Computed values

We ran transition-state theory on optB88-vdW//r2SCAN+rVV10 (no better than guessing on published processes) on the initial uptake of MoO2Cl2 after the inhibitor acetylacetone (enol) (100 Pa; a full layer wherever it stays) on bare Mo(110) against ZrO2(-111) (monoclinic, hydroxylated, 4.5 bridging OH per nm²) (precursor at 10 Pa) (remark: r2SCAN+rVV10 missed its lab check on sticking probabilities; first steps on ideal surfaces, not a film's selectivity; the limits are for a further step that takes 1 s or no time; this approach missed its lab check on selectivity; uptake on Mo(110) is rough; uptake on ZrO2 may be too low) and found that its lower limit of log10 of the uptake rate on Mo(110) over that on ZrO2 (550 °C) is -0.8 and its upper limit of log10 of the uptake rate on Mo(110) over that on ZrO2 (550 °C) is 2.4.